Simulation summary

According to r2SCAN on HSE06 geometries, Y on Al's site next to a vacancy of O in alpha-Al2O3 in R-3c (charge -1, spin 1/2, about C1 symmetry, nucleus: Al with 5 O at 1.87 to 2.05 Å, 3.03 Å from the atom with the most spin) has an e²qQ/h of ²⁷Al of -5.48 MHz and a Voronoi spin population of the atom of -0.024 electrons.